Simulation summary

[r2SCAN ΔSCF on r2SCAN+rVV10 geometries] Ru(0001)-(2×2) with 0.25 ML of O in hcp sites, N atom (bonded to N, and to Ru of the surface) of intact adsorbed N2, surface coverage 0.99 nm⁻² (remark: not checked against measurements): N 1s XPS BE shift (ref. N bonded to N in N2 gas, adsorbate-free surface WF added) = -4.38 eV, N 1s BE shift due to initial-state effects (reference: N attached to one N in an isolated N2 molecule, after addition of the work function of the surface without adsorbate) = 1.10 eV, core-hole screening component of the N 1s XPS shift relative to N-bonded N in gaseous N2 after adding the work function of the surface without the adsorbate = -5.48 eV
[r2SCAN with semicore states] amorphous In-Ga-Zn oxide (In:Ga:Zn = 1:1:4), Zn atom (bonded to 4 O at 1.91 to 2.07 Å), defect-free, quenched sample 4 (remark: such values missed their lab check; a learned potential made the glass): ⁶⁷Zn NMR quadrupolar coupling parameter C_Q = 24.1 MHz